Simulation summary

According to PBEsol, the Mn_Ti defect (next to 5 C and 1 N) in NbTiCN [C2/m] (1-in-12 replacement) has a density of electronic states g(E) within roughly 0.4 eV on either side of the Fermi level of 0.397 states/eV per atom, a spin polarisation near the Fermi level of 1.25 %, a total magnetic moment per cell of 2.292 μB and a largest on-site spin moment of 1.912 μB.